Calculated properties

GGA-PBEsol run on Sr₂CuO₄, (001)-oriented slab, thickness: approx. 12 Å, indexing: ordered cell, substitution: Pb for outermost Sr finished: ⟨dNN⟩ = 2.072 Å, thickness between the outermost atoms = 9.834 Å, substituent–host nearest-neighbor distance in the film = 2.537 Å
GGA-PBE run on Rh₂Co₄Ni (Imm2, no. 44), (100) slab, thickness t = 5.2 Å finished: ⟨dNN⟩ = 2.431 Å, film thickness t from the outermost nuclear positions = 3.962 Å, minimum nearest-neighbour distance = 2.373 Å